Within LAK on r2SCAN geometries, a Ga atom (bonded to 5 O at 1.88 to 2.18 Å) in amorphous ternary oxide containing gallium and zinc in a mole ratio of 1 to 1 (non-defective cell, melt-quench realization 6) (remark: such values missed their lab check; a learned potential made the glass) is found to have a ⁷¹Ga C_Q of -16.7 MHz.